First-principles data

* MgSn2O3 in C2/m, -3% biaxial strain in the (001) plane: LDA mean electron mass 0.61 electron masses